First-principles data

Pd2Ge (Pnma)
functional: r2SCAN meta-GGA
⟨q_Bader⟩(Pd): -0.22 e
⟨q_Bader⟩(Ge): 0.45 e

Fe4NiRh5 (P4/mmm)
functional: r2SCAN meta-GGA
⟨q_Bader⟩(Fe): 0.69 e
⟨q_Bader⟩(Ni): 0.19 e
⟨q_Bader⟩(Rh): -0.59 e

Sc6AlSn2 (P-62m)
functional: r2SCAN meta-GGA
⟨q_Bader⟩(Sc): 1.28 e
⟨q_Bader⟩(Al): -2.83 e
⟨q_Bader⟩(Sn): -2.43 e

Ba13Sr2 (P-1)
functional: r2SCAN meta-GGA
⟨q_Bader⟩(Ba): 0.08 e
⟨q_Bader⟩(Sr): -0.52 e

SrTeS3 (P212121)
functional: r²SCAN+rVV10
⟨q_Bader⟩(Sr): 1.57 e
⟨q_Bader⟩(Te): 1.22 e
⟨q_Bader⟩(S): -0.93 e

HfZrNb4 (F-43m)
functional: r2SCAN meta-GGA
⟨q_Bader⟩(Hf): 1.03 e
⟨q_Bader⟩(Zr): 1.15 e
⟨q_Bader⟩(Nb): -0.55 e

NaFe2Cl8 (C2/m)
functional: r²SCAN+U+rVV10
⟨q_Bader⟩(Na): 0.88 e
⟨q_Bader⟩(Fe): 1.59 e
⟨q_Bader⟩(Cl): -0.51 e

K8I3Cl4 (C2/m)
functional: r²SCAN+rVV10
⟨q_Bader⟩(K): 0.82 e
⟨q_Bader⟩(I): -0.83 e
⟨q_Bader⟩(Cl): -0.89 e

dugganite-type Pb3Zn3V2TeO14
functional: r2SCAN meta-GGA
⟨q_Bader⟩(Pb): 1.48 e
⟨q_Bader⟩(Zn): 1.38 e
⟨q_Bader⟩(V): 2.23 e
⟨q_Bader⟩(Te): 3.44 e
⟨q_Bader⟩(O): -1.18 e

C4H12Cl9NW3 (P-3m1)
functional: r²SCAN+rVV10
⟨q_Bader⟩(N): -1.05 e
⟨q_Bader⟩(H): 0.08 e
⟨q_Bader⟩(W): 1.39 e
⟨q_Bader⟩(C): 0.24 e
⟨q_Bader⟩(Cl): -0.56 e

Y3In11 (Immm)
functional: r2SCAN meta-GGA
⟨q_Bader⟩(Y): 1.52 e
⟨q_Bader⟩(In): -0.41 e

La4Ge2Bi (I-42d)
functional: r2SCAN meta-GGA
⟨q_Bader⟩(La): 1.36 e
⟨q_Bader⟩(Ge): -1.90 e
⟨q_Bader⟩(Bi): -1.62 e

PbNp2O8 (C2/m)
functional: r2SCAN meta-GGA
⟨q_Bader⟩(Pb): 1.58 e
⟨q_Bader⟩(Np): 2.94 e
⟨q_Bader⟩(O): -0.93 e

Sc2MgIr4Ga (P4/mmm)
functional: r2SCAN meta-GGA
⟨q_Bader⟩(Sc): 1.62 e
⟨q_Bader⟩(Mg): 1.62 e
⟨q_Bader⟩(Ir): -1.38 e
⟨q_Bader⟩(Ga): 0.66 e

Ti3Mn2Si3 (Cmcm)
functional: r2SCAN meta-GGA
⟨q_Bader⟩(Ti): 1.31 e
⟨q_Bader⟩(Mn): -0.09 e
⟨q_Bader⟩(Si): -1.25 e

CeMnI6 (P-31m)
functional: r²SCAN+U+rVV10
⟨q_Bader⟩(Ce): 1.83 e
⟨q_Bader⟩(Mn): 1.18 e
⟨q_Bader⟩(I): -0.50 e

Y5TaN6 (C2/m)
functional: r2SCAN meta-GGA
⟨q_Bader⟩(Y): 1.86 e
⟨q_Bader⟩(Ta): 2.34 e
⟨q_Bader⟩(N): -1.94 e

CsK4ReO6 (C2/m)
functional: r2SCAN meta-GGA
⟨q_Bader⟩(Cs): 0.83 e
⟨q_Bader⟩(K): 0.83 e
⟨q_Bader⟩(Re): 3.07 e
⟨q_Bader⟩(O): -1.21 e

Ca2ZnAl2 (C2/m)
functional: r2SCAN meta-GGA
⟨q_Bader⟩(Ca): 1.33 e
⟨q_Bader⟩(Zn): -1.28 e
⟨q_Bader⟩(Al): -0.69 e

GaPSe4 (C222_1)
functional: r²SCAN+rVV10
⟨q_Bader⟩(Ga): 1.05 e
⟨q_Bader⟩(P): 0.52 e
⟨q_Bader⟩(Se): -0.39 e

BaPt2Au4 (I4/mmm)
functional: r2SCAN meta-GGA
⟨q_Bader⟩(Ba): 1.36 e
⟨q_Bader⟩(Pt): -0.24 e
⟨q_Bader⟩(Au): -0.22 e

mercury(II) hexafluorosilicate (R-3)
functional: r2SCAN meta-GGA
⟨q_Bader⟩(Hg): 1.46 e
⟨q_Bader⟩(Si): 3.42 e
⟨q_Bader⟩(F): -0.81 e

ScZr4Ti (C2/c)
functional: r2SCAN meta-GGA
⟨q_Bader⟩(Sc): 1.10 e
⟨q_Bader⟩(Zr): -0.22 e
⟨q_Bader⟩(Ti): -0.20 e

EuV2O2F8 (P-1)
functional: r²SCAN+rVV10
⟨q_Bader⟩(Eu): 2.13 e
⟨q_Bader⟩(V): 2.37 e
⟨q_Bader⟩(O): -0.65 e
⟨q_Bader⟩(F): -0.70 e

InSn2Se3 (I4/mmm)
functional: r²SCAN+rVV10
⟨q_Bader⟩(In): 0.87 e
⟨q_Bader⟩(Sn): 0.92 e
⟨q_Bader⟩(Se): -0.90 e

Ca3La4Co2 (C2/m)
functional: r2SCAN meta-GGA
⟨q_Bader⟩(Ca): 0.62 e
⟨q_Bader⟩(La): 0.41 e
⟨q_Bader⟩(Co): -1.75 e

Ta3MoMn2 (P4/mmm)
functional: r2SCAN meta-GGA
⟨q_Bader⟩(Ta): 0.68 e
⟨q_Bader⟩(Mo): -0.62 e
⟨q_Bader⟩(Mn): -0.71 e

LaTiO3Br (C2/m)
functional: r2SCAN meta-GGA
⟨q_Bader⟩(La): 2.14 e
⟨q_Bader⟩(Ti): 2.34 e
⟨q_Bader⟩(O): -1.25 e
⟨q_Bader⟩(Br): -0.74 e

Sr5Ca4Mg2 (Pbam)
functional: r2SCAN meta-GGA
⟨q_Bader⟩(Sr): 0.92 e
⟨q_Bader⟩(Ca): -0.19 e
⟨q_Bader⟩(Mg): -1.93 e

HfZr2NiPd3As4 (Pm)
functional: r2SCAN meta-GGA
⟨q_Bader⟩(Hf): 1.76 e
⟨q_Bader⟩(Zr): 1.65 e
⟨q_Bader⟩(Ni): -0.13 e
⟨q_Bader⟩(Pd): -0.51 e
⟨q_Bader⟩(As): -0.85 e

BaCaF4 (P4/mmm)
functional: r2SCAN meta-GGA
⟨q_Bader⟩(Ba): 1.70 e
⟨q_Bader⟩(Ca): 1.72 e
⟨q_Bader⟩(F): -0.85 e

Ti7P4 (C2/m)
functional: r2SCAN meta-GGA
⟨q_Bader⟩(Ti): 1.12 e
⟨q_Bader⟩(P): -1.97 e